PBEsol, harmonic predicts that NaGaTe2 (space group I4/mcm) (element: Na) has a PBEsol rms displacement of Na along one axis at 298 K of 0.212 angstrom. PBEsol, harmonic predicts that RbNa₂Zn₃As₃ (space group P6₃/mcm) (element: Na) has a PBEsol rms displacement of Na along one axis at 298 K of 0.196 angstrom.